First-principles data

InGa2As3 in P-4m2, Be substituting for Ga (site 2 of 3), 1 in 8 | HSE06 | calculated largest energy gap near the Fermi level 0.904 eV | calculated E$_{LUMO}$ − E$_{HOMO}$ 0.000 eV
CuTi$_2$Te$_4$ (copper titanium telluride) in I4$_1$/amd, No. 141, Ag$_\text{Cu}$, on 1 of 4 sublattice sites | MACE-MPA-0 (machine-learned potential) | substitutional energy 0.20 eV
Cu4In in C2/c, Sn substituting for In, 1 in 6 | r2SCAN+D3(BJ)-ATM | mean density of states in a window of roughly ±0.4 eV centred on E$_F$ 0.283 states/eV per atom
Fe-Pt-Ni compound Fe$_2$Pt$_2$Ni$_5$, (100) slab, film thickness ~12 Å, plane indexed on the ordered lattice, Pd replacing the outermost Ni atoms | BEEF-vdW | E$_{vac}$ − E$_F$ 5.25 eV
YPt$_2$B (yttrium platinum boride) in P3$_2$12, No. 153, Al$_\text{Pt}$, on 1 of 18 sublattice sites | r2SCAN | unit-cell parameter a 5.330 Å | c-axis length 7.978 Å | average distance from the dopant site to its 2 nearest neighbors 2.229 Å | atomic volume change ΔΩ/Ω$_0$ 0.462 %
Zr4FeGa in P4/mcc, (110) surface, 4.6 Å film | PBEsol | mean density of states in a window of roughly ±0.2 eV centred on E$_F$ 1.199 states/eV per atom
Pt4In in Imma, (001) surface, 6.9 Å film | PET-OMat-S (machine-learned potential) | surface energy per unit area 1.40 J m-2
Cu5SnAs in P4/mmm, P substituting for As, 1 in 4 | PBEsol | substitutional energy -0.54 eV
magnesium metasilicate post-perovskite in Cmcm, No. 63, Ir$_\text{Mg}$, on 1 of 6 sublattice sites | TASK | calculated largest energy gap near the Fermi level 2.137 eV | calculated E$_{LUMO}$ − E$_{HOMO}$ 2.137 eV [experiment: undoped MgSiO3 (enstatite, Pbca): band gap = 8.8 eV (300 K, normal-incidence specular reflectance)]
IrPtPd$_2$Ge$_4$ (iridium platinum palladium germanide) in Pm, No. 6 | r2SCAN | mean interatomic distance between iridium and its 10 nearest neighbouring atoms 2.705 Å | mean interatomic distance between platinum and its 10 nearest neighbouring atoms 2.744 Å
Ta$_2$NbP$_3$ (tantalum niobium phosphide), (10$\bar{1}$0) slab, approximately 10 Å in thickness, {11-20}-oriented in the parent hexagonal frame, molybdenum in place of the outermost tantalum | PBEsol | mean density of states in a window of roughly ±0.2 eV centred on E$_F$ 0.624 states/eV per atom
Ta$_5$NbC$_6$ (tantalum niobium carbide) in P$\bar{3}$m1, No. 164, neutral V$_\text{Ta}$ (site 2 of 3), 48 atoms/cell | r2SCAN+SOC | mean density of states in a window of roughly ±0.4 eV centred on E$_F$ 0.290 states/eV per atom
Ti3Fe5RuSi2Ge in Cm | HSE06 | mean interatomic distance between silicon and its 14 nearest neighbouring atoms 2.635 Å | mean interatomic distance between germanium and its 14 nearest neighbouring atoms 2.648 Å
Ti-V-Ru-Sn compound TiVRuSn in F$\bar{4}$3m, No. 216, (110) facet, 11.1 Å thick | vdW-DF-cx | mean density of states in a window of roughly ±0.2 eV centred on E$_F$ 0.688 states/eV per atom | spin polarization P close to the Fermi level 35.71 % | largest on-site spin moment 2.483 μ_B
Sc$_2$SiSe (11$\bar{2}$0) surface in R$\bar{3}$m, No. 166, 11.3 Å thick | HSE12s | E$_{vac}$ − E$_F$ 4.10 eV
Hf-Pd-Ni-Al compound HfPdNiAl in P$\bar{3}$m1, No. 164 | HISS | mean density of states in a window of roughly ±0.2 eV centred on E$_F$ 0.411 states/eV per atom
In$_4$Ga$_2$AlP$_7$ (indium gallium aluminum phosphide) in Cm, No. 8, neutral Al$_\text{P}$ (site 3 of 7), relative to the pure elements, supercell of 42 atoms | MACE-MPA-0 (machine-learned potential) | formation energy E$_f$ 1.58 eV
Ge2SiC in Pm, In substituting for Si (next to 3 C), 1 in 6 | HSE06 | substitutional energy 0.58 eV
RbAg$_3$Se$_2$ (rubidium silver selenide) in P$\bar{3}$m1, No. 164, S$_\text{Se}$, on 1 of 12 sublattice sites | B3LYP | calculated largest energy gap near the Fermi level 2.966 eV | calculated E$_{LUMO}$ − E$_{HOMO}$ 2.966 eV
W-Rh compound WRh$_3$ in P6$_3$/mmc, No. 194, Na$_\text{W}$, on 1 of 6 sublattice sites | vdW-DF-cx | mean density of states in a window of roughly ±0.4 eV centred on E$_F$ 0.751 states/eV per atom
In$_5$AlP$_4$Sb$_2$ in P3m1, No. 156, neutral V$_\text{P}$ (site 1 of 4), relative to the pure elements, supercell of 36 atoms | r2SCAN (remark: doubtful) | formation energy E$_f$ 2.17 eV
GaB4P5 in R3m, neutral B vacancy (site 3 of 4), 40-atom cell | r2SCAN | mean density of states in a window of roughly ±0.4 eV centred on E$_F$ 0.145 states/eV per atom
Ba-Pd-Ag-In compound BaPdAg$_2$In$_4$ in R$\bar{3}$m, No. 166 | PBEsol (remark: without LO-TO splitting) | highest optical phonon frequency at Γ 144 1/cm
O3-sodium titanium disulfide in R$\bar{3}$m, No. 166 | r2SCAN | mean density of states in a window of roughly ±0.4 eV centred on E$_F$ 0.599 states/eV per atom